Within r2SCAN meta-GGA, an O atom (neighbours Ga at 1.83 Å (which has 4 O), Ga at 1.86 Å (3 O), Zn at 1.97 Å (4 O); 3.02 Å from the defect) at an O vacancy (charge 0; the missing O was bonded to 1 In, 1 Ga and 1 Zn; nearest metals Zn at 1.3 Å, Ga at 2.0 Å, In at 2.4 Å, Ga at 3.2 Å and Ga at 3.5 Å) in melt-quenched amorphous InGaZnO4 (quench rate 270 K/ps) (remark: such values missed their lab check; a learned potential made the glass) is found to have a NQCC C_Q for ¹⁷O of 3.59 MHz and an asymmetry parameter of the nuclear quadrupole interaction of 0.45.